a shorted capacitor of polar (Pca21) Hf0.5Zr0.5O2 (001) between CoAl(110) electrodes, 8 cation planes thick, ordered alloy, CsCl-type CoAl strained to fit the film, abrupt single-domain model, polarization counted from cubic fluorite, polarized from bottom to top, with one O vacancy in the outermost layer at the bottom interface, one per 79 Å², neutral cell | r²SCAN+rVV10 (remark: not checked against measurements; the electrode is strained by up to 6.9%) | nearest Zr-to-vacancy distance (relaxed): 1.94 angstrom | nearest O-to-vacancy distance (relaxed): 2.20 angstrom | nearest Hf-to-vacancy distance (relaxed): 2.38 angstrom | nearest Co-to-vacancy distance (relaxed): 1.64 angstrom | nearest Al-to-vacancy distance (relaxed): 2.00 angstrom